Calculated properties

## O6 Pb2 Se1 Te1 (Pm, monoclinic), -3% uniaxial strain along [010]
SevenNet-l3i5 (machine-learned potential) results
atomic volume: 17.4 Å^3/atom